| compound | system | theory | remark | shortest bond from adsorbate H to surface O [Å] |
|---|---|---|---|---|
| atomic H adsorbed on bare tetragonal SrTiO3(001), TiO2-ended | coverage 0.83 per nm² | r2SCAN+rVV10 | a self-trapped state could be lower; the gap nearly closes, so it's sensitive to the cell and method; the real surface's reconstruction is left out | 0.97 |
| atomic H adsorbed on the clean IrO2(110) surface | coverage of 0.83 × 10¹⁴ cm⁻² | vdW-DF2 | the thin slab distorts | 0.97 |
| atomic H adsorbed on fluorinated anatase TiO2(001), with 4.7 terminal F per nm² | coverage of 0.78 × 10¹⁴ cm⁻² | r2SCAN+rVV10 | a self-trapped state could be lower; the gap nearly closes, so it's sensitive to the cell and method; distant slab atoms move, so it may depend on the cell's size; the real surface's reconstruction is left out | 0.97 |
| atomic H adsorbed on hydroxylated monoclinic ZrO2(-111), with 4.5 bridging OH per nm² | coverage 0.75 per nm² | r2SCAN+rVV10 | a bond of the surface opens | 0.97 |
| atomic H adsorbed on bare hexagonal La2O3(0001) | coverage 0.83 per nm² | r2SCAN+rVV10 | - | 0.97 |